Calculated properties

Q: What does r²SCAN give for the Mn₈Si(133) surface (Fmm2, no. 42)?
A: The surface energy is 1.6 J/m².

Task: estimate the r²SCAN result for the (101) surface of La5Pt4 (C2/m).
Answer: surface energy 0.7 J/m²

Task: estimate the r²SCAN result for the Fe₂Co₅Al(041) surface (Pbam, no. 55).
Answer: surface energy 2.2 J/m²

Task: estimate the r2SCAN+rVV10 result for the (100) surface of Tl2CdSnS4 (I-42m).
Answer: surface energy 0.3 J/m²

Q: What does r²SCAN give for the (001) surface of Y2AsSe (P4/mmm)?
A: The surface energy is 0.7 J/m².

Q: What does r²SCAN give for the (10-11) surface of Ba7Sr8CaO16 (R-3m)?
A: The surface energy is 0.8 J/m².

Q: What does r²SCAN give for the LiNbO3-type ZnGeO₃(112̄6) surface (remark: may be polar)?
A: The surface energy is 1.3 J/m².

Task: estimate the r²SCAN result for the (221) surface of Nb3Sb (Pm-3n).
Answer: surface energy 2.1 J/m²

Q: What does r2SCAN+rVV10 give for the (100) surface of Ga3SbTe3 (Cm) (remark: may be polar)?
A: The surface energy is 0.5 J/m².

Task: estimate the r2SCAN+rVV10 result for the RbScO₂(101̄1) surface (R3̄m, no. 166).
Answer: surface energy 0.8 J/m²

Task: estimate the r2SCAN+rVV10 result for the (10-12) surface of Sc5CuIn3 (P63/mcm).
Answer: surface energy 1.4 J/m²

Task: estimate the r²SCAN result for the (001) surface of ZrTi2O6 (C2/m).
Answer: surface energy 1.1 J/m²